{"formula": "Al5BNP3As2", "sg": "Pm", "xc": "HSE06", "volume per atom [Å^3/atom]": 17.6}
{"formula": "PdAg6", "sg": "R-3", "xc": "HSE06", "calculated electronic band gap [eV]": 0.00}
{"formula": "MnCoBi3", "sg": "Cmmm", "case": "+5.4% shear strain between [001] and [010]", "xc": "PBEsol+DMFT", "largest long-lived d-shell local moment in the paramagnetic state [μB]": 3.742, "maximum equal-time d-shell moment [μB]": 3.848}
{"formula": "Ta2Nb2SiC2", "sg": "R3m", "case": "R3m order with 21% unlike pairs", "xc": "PET-MAD-S 1.6 (machine-learned potential)", "E_form [eV per atom]": -0.57}
{"formula": "Ca8Te3SeCl8", "sg": "C2/m", "xc": "HSE12s", "calculated min. direct gap [eV]": 2.444}
{"formula": "Cu4Y3As4", "sg": "Immm", "xc": "PET-OMat-S (machine-learned potential)", "volume per atom [Å^3/atom]": 18.5}
{"formula": "Al4Ni2RhIr", "sg": "R-3m", "xc": "r²SCAN", "volume per atom [Å^3/atom]": 12.7}
{"formula": "In4NP2Sb", "sg": "P3m1", "case": "P3m1-type order, 10% pairs of dissimilar atoms", "xc": "HSE06", "remark": "doubtful: it includes the strain energy of another functional's geometry", "E_form [eV per atom]": 0.00}
{"formula": "fcc Ar", "sg": "Fm-3m", "xc": "LDA", "remark": "doubtful", "harmonic average of the effective mass of holes over crystal directions [m0]": 1.811}
{"formula": "AgInSn", "sg": "P4mm", "case": "at 4 GPa", "xc": "r²SCAN", "DOS within ~0.2 eV of EF [states/eV per atom]": 0.368}
{"formula": "Cu2HgGeSeTe3", "sg": "Cm", "case": "-1.2% biaxial strain in the (001) plane", "xc": "r²SCAN", "DOS within ~0.2 eV of EF [states/eV per atom]": 0.054, "total energy per atom referenced to zero strain [meV per atom]": 1.588, "average in-plane stress (tensile positive) [GPa]": -0.756}
{"formula": "Na2CdSiSeS3", "sg": "Cm", "xc": "HSE06", "calculated electronic band gap [eV]": 3.23}